First-principles data

| Crystal | Symmetry | Functional | Result |
|---|---|---|---|
| ScAgIn | P-6m2 | r2SCAN | mean Bader charge (Sc) 1.44 e; mean Bader charge (Ag) -0.85 e; mean Bader charge (In) -0.59 e |
| Sc₂FeCu | Fm3̄m, cubic | r2SCAN | mean Bader charge (Sc) 1.42 e; mean Bader charge (Fe) -1.41 e; mean Bader charge (Cu) -1.43 e |
| NH₄V(HPO₃)₂ | Cmc2₁, orthorhombic | r2SCAN+U+rVV10 | mean Bader charge (N) -1.15 e; mean Bader charge (H) 0.14 e; mean Bader charge (V) 2.07 e; mean Bader charge (P) 3.67 e; mean Bader charge (O) -1.52 e |
| NaPu2Br6 | R3 | r2SCAN+U | mean Bader charge (Na) 0.88 e; mean Bader charge (Pu) 1.75 e; mean Bader charge (Br) -0.73 e |
| TiIn | P4/mmm | r2SCAN | mean Bader charge (Ti) 0.87 e; mean Bader charge (In) -0.87 e |
| Rb₄SiS₄ | P4₂/nmc, tetragonal | r2SCAN+rVV10 | mean Bader charge (Rb) 0.81 e; mean Bader charge (Si) 2.65 e; mean Bader charge (S) -1.47 e |
| CrTi₃Se₈ | R3̄m, rhombohedral | r2SCAN+rVV10 | mean Bader charge (Cr) 1.22 e; mean Bader charge (Ti) 1.70 e; mean Bader charge (Se) -0.79 e |
| Ta₂RuPd₆ | C2/m, monoclinic | r2SCAN | mean Bader charge (Ta) 1.52 e; mean Bader charge (Ru) -0.43 e; mean Bader charge (Pd) -0.44 e |